* C on Si's site near the interface of nitrided SiO2 on 4H-SiC(11-20), 2.3 Å into the 4H-SiC from interface 2, at a site bonded to 3 C + 1 N: HISS (remark: one site in one model; shallow levels aren't counted) stable charge state q at E_F = E_V (4H-SiC) 0.00 e, q(E_F = E_C), 4H-SiC -1 e